Simulation summary

CdMgTe2 (Pmn2_1)
functional: DFT (r2SCAN)
energy relative to the ordered Pmc21 structure: -0.349 meV atom⁻¹